Task: estimate the DFT-r2SCAN result for the (100) surface of ordered Ge0.5Si0.5O2 (Cmmm, No. 65) (12.1 Å thick film).
Answer: ionization potential 8.45 eV

Q: What does r2SCAN+rVV10 give for a neutral germanium-site vacancy (V_Ge) (site 1 of 2) in ZrHfGe2O8 (I-4, No. 82) (24-site supercell)?
A: The net spin magnetic moment per cell is 4 Bohr magnetons and the maximum local spin moment is 0.761 Bohr magnetons.